Simulation summary

When CaRuN3 in P2/m, monoclinic is calculated with r²SCAN, the average atomic basin volume of calcium from Bader analysis is 11.9 Å3, the average atomic basin volume of ruthenium from Bader analysis is 15.9 Å3 and the average atomic basin volume of nitrogen from Bader analysis is 11.9 Å3.

When W2IrB2 in Immm, orthorhombic is calculated with r²SCAN, the average atomic basin volume of tungsten from Bader analysis is 12.9 Å3, the average atomic basin volume of iridium from Bader analysis is 15.8 Å3 and the average atomic basin volume of boron from Bader analysis is 7.5 Å3.

We ran r²SCAN on Sr3Y2Ge3O12 garnet and found that its average atomic basin volume of strontium from Bader analysis is 16.3 Å3, its average atomic basin volume of yttrium from Bader analysis is 12.2 Å3, its average atomic basin volume of germanium from Bader analysis is 8.1 Å3 and its average atomic basin volume of oxygen from Bader analysis is 15.3 Å3.

When Ta3NbMoS10 in R3m, rhombohedral is calculated with r²SCAN+rVV10, the average atomic basin volume of tantalum from Bader analysis is 12.5 Å3, the average atomic basin volume of niobium from Bader analysis is 12.4 Å3, the average atomic basin volume of molybdenum from Bader analysis is 13.0 Å3 and the average atomic basin volume of sulfur from Bader analysis is 22.6 Å3.

When Tl2Nb3Cl9 in C2/m, monoclinic is calculated with r²SCAN+rVV10, the average atomic basin volume of thallium from Bader analysis is 30.9 Å3, the average atomic basin volume of niobium from Bader analysis is 13.8 Å3 and the average atomic basin volume of chlorine from Bader analysis is 27.1 Å3.

When Ti2VIn in P4/mmm, tetragonal is calculated with r²SCAN, the average atomic basin volume of titanium from Bader analysis is 13.6 Å3, the average atomic basin volume of vanadium from Bader analysis is 17.2 Å3 and the average atomic basin volume of indium from Bader analysis is 25.2 Å3.

When LaMg3Pd2 in P6/mmm, hexagonal is calculated with r²SCAN, the average atomic basin volume of lanthanum from Bader analysis is 25.7 Å3, the average atomic basin volume of magnesium from Bader analysis is 8.7 Å3 and the average atomic basin volume of palladium from Bader analysis is 38.1 Å3.

When CeOs4Sb12 in Im-3 is calculated with r²SCAN, the average atomic basin volume of cerium from Bader analysis is 23.0 Å3, the average atomic basin volume of osmium from Bader analysis is 21.7 Å3 and the average atomic basin volume of antimony from Bader analysis is 25.0 Å3.

We ran r²SCAN on MgIr4Zn2Ge in P4/mmm, tetragonal and found that its average atomic basin volume of magnesium from Bader analysis is 4.6 Å3, its average atomic basin volume of iridium from Bader analysis is 18.9 Å3, its average atomic basin volume of zinc from Bader analysis is 9.7 Å3 and its average atomic basin volume of germanium from Bader analysis is 10.8 Å3.

We ran r²SCAN on BaCrTeO6 in C2, monoclinic and found that its average atomic basin volume of barium from Bader analysis is 25.7 Å3, its average atomic basin volume of chromium from Bader analysis is 6.9 Å3, its average atomic basin volume of tellurium from Bader analysis is 8.8 Å3 and its average atomic basin volume of oxygen from Bader analysis is 15.2 Å3.

When Pd8PtCu2 in C2/m is calculated with r²SCAN, the average atomic basin volume of palladium from Bader analysis is 14.9 Å3, the average atomic basin volume of platinum from Bader analysis is 16.9 Å3 and the average atomic basin volume of copper from Bader analysis is 10.9 Å3.

When C12H10ClFN2O2 in P-1, triclinic is calculated with r²SCAN+rVV10, the average atomic basin volume of carbon from Bader analysis is 9.6 Å3, the average atomic basin volume of hydrogen from Bader analysis is 5.1 Å3, the average atomic basin volume of oxygen from Bader analysis is 18.0 Å3, the average atomic basin volume of nitrogen from Bader analysis is 14.2 Å3, the average atomic basin volume of chlorine from Bader analysis is 30.3 Å3 and the average atomic basin volume of fluorine from Bader analysis is 16.4 Å3.

We ran r²SCAN+rVV10 on Li2TeO3 in C2/c, monoclinic and found that its average atomic basin volume of lithium from Bader analysis is 3.0 Å3, its average atomic basin volume of tellurium from Bader analysis is 20.2 Å3 and its average atomic basin volume of oxygen from Bader analysis is 17.6 Å3.

When MnPd3Cu3 in P63/m is calculated with r²SCAN, the average atomic basin volume of manganese from Bader analysis is 11.1 Å3, the average atomic basin volume of palladium from Bader analysis is 15.8 Å3 and the average atomic basin volume of copper from Bader analysis is 12.0 Å3.

When Rb3LiHg2F9 in P-3m1, trigonal is calculated with r²SCAN, the average atomic basin volume of rubidium from Bader analysis is 24.4 Å3, the average atomic basin volume of lithium from Bader analysis is 3.1 Å3, the average atomic basin volume of mercury from Bader analysis is 16.0 Å3 and the average atomic basin volume of fluorine from Bader analysis is 14.9 Å3.

When Fr2Pb(NO3)2Cl2 in I4_1/amd, tetragonal is calculated with r²SCAN, the average atomic basin volume of francium from Bader analysis is 41.4 Å3, the average atomic basin volume of lead from Bader analysis is 22.3 Å3, the average atomic basin volume of nitrogen from Bader analysis is 5.5 Å3, the average atomic basin volume of chlorine from Bader analysis is 32.7 Å3 and the average atomic basin volume of oxygen from Bader analysis is 15.8 Å3.

We ran r²SCAN+rVV10 on YPaS4 in C2/m, monoclinic and found that its average atomic basin volume of yttrium from Bader analysis is 14.7 Å3, its average atomic basin volume of protactinium from Bader analysis is 18.8 Å3 and its average atomic basin volume of sulfur from Bader analysis is 32.0 Å3.

We ran r²SCAN on K3LaGe2O7 in P6_3/mmc, hexagonal and found that its average atomic basin volume of potassium from Bader analysis is 21.1 Å3, its average atomic basin volume of lanthanum from Bader analysis is 18.3 Å3, its average atomic basin volume of germanium from Bader analysis is 8.1 Å3 and its average atomic basin volume of oxygen from Bader analysis is 18.6 Å3.

When Na3Cr2SbTe6 in C2/m is calculated with r²SCAN+rVV10, the average atomic basin volume of sodium from Bader analysis is 10.2 Å3, the average atomic basin volume of chromium from Bader analysis is 12.7 Å3, the average atomic basin volume of antimony from Bader analysis is 23.7 Å3 and the average atomic basin volume of tellurium from Bader analysis is 41.9 Å3.

When AgIn2 in I4_1/amd, tetragonal is calculated with r²SCAN, the average atomic basin volume of silver from Bader analysis is 20.2 Å3 and the average atomic basin volume of indium from Bader analysis is 23.7 Å3.

We ran r²SCAN on YZn17Al in R3m, rhombohedral and found that its average atomic basin volume of yttrium from Bader analysis is 16.0 Å3, its average atomic basin volume of zinc from Bader analysis is 15.2 Å3 and its average atomic basin volume of aluminum from Bader analysis is 17.1 Å3.

When Zn4Ga in C2/m is calculated with r²SCAN, the average atomic basin volume of zinc from Bader analysis is 14.9 Å3 and the average atomic basin volume of gallium from Bader analysis is 17.1 Å3.

When ZnTi2Sn2O7 in C2/c, monoclinic is calculated with r²SCAN+rVV10, the average atomic basin volume of zinc from Bader analysis is 10.6 Å3, the average atomic basin volume of titanium from Bader analysis is 8.4 Å3, the average atomic basin volume of tin from Bader analysis is 24.5 Å3 and the average atomic basin volume of oxygen from Bader analysis is 15.9 Å3.

When ZrPd15In4 in P4/mmm, tetragonal is calculated with r²SCAN, the average atomic basin volume of zirconium from Bader analysis is 12.3 Å3, the average atomic basin volume of palladium from Bader analysis is 16.6 Å3 and the average atomic basin volume of indium from Bader analysis is 14.7 Å3.

We ran r²SCAN+rVV10 on Sr3CaN2I2 in Cm, monoclinic and found that its average atomic basin volume of strontium from Bader analysis is 19.2 Å3, its average atomic basin volume of calcium from Bader analysis is 14.5 Å3, its average atomic basin volume of nitrogen from Bader analysis is 23.6 Å3 and its average atomic basin volume of iodine from Bader analysis is 42.7 Å3.

We ran r²SCAN on CaCd4 in Immm, orthorhombic and found that its average atomic basin volume of calcium from Bader analysis is 15.6 Å3 and its average atomic basin volume of cadmium from Bader analysis is 26.2 Å3.

We ran r²SCAN on NaBaB5O9 in P2_1/c, monoclinic and found that its average atomic basin volume of sodium from Bader analysis is 9.2 Å3, its average atomic basin volume of barium from Bader analysis is 24.6 Å3, its average atomic basin volume of boron from Bader analysis is 1.4 Å3 and its average atomic basin volume of oxygen from Bader analysis is 15.8 Å3.

When V12GaAl3 in Pmmm is calculated with r²SCAN, the average atomic basin volume of vanadium from Bader analysis is 13.2 Å3, the average atomic basin volume of gallium from Bader analysis is 17.9 Å3 and the average atomic basin volume of aluminum from Bader analysis is 15.1 Å3.

When RbLu5Te8 in C2/m, monoclinic is calculated with r²SCAN+rVV10, the average atomic basin volume of rubidium from Bader analysis is 33.6 Å3, the average atomic basin volume of lutetium from Bader analysis is 15.7 Å3 and the average atomic basin volume of tellurium from Bader analysis is 45.9 Å3.

When Ca5LaPd6 in Cmmm, orthorhombic is calculated with r²SCAN, the average atomic basin volume of calcium from Bader analysis is 13.7 Å3, the average atomic basin volume of lanthanum from Bader analysis is 21.2 Å3 and the average atomic basin volume of palladium from Bader analysis is 29.3 Å3.

We ran r²SCAN on SrCaLa in P4/nmm, tetragonal and found that its average atomic basin volume of strontium from Bader analysis is 43.5 Å3, its average atomic basin volume of calcium from Bader analysis is 41.3 Å3 and its average atomic basin volume of lanthanum from Bader analysis is 52.2 Å3.

We ran r²SCAN on SrIn2Ga in P4/nmm and found that its average atomic basin volume of strontium from Bader analysis is 21.0 Å3, its average atomic basin volume of indium from Bader analysis is 31.4 Å3 and its average atomic basin volume of gallium from Bader analysis is 26.7 Å3.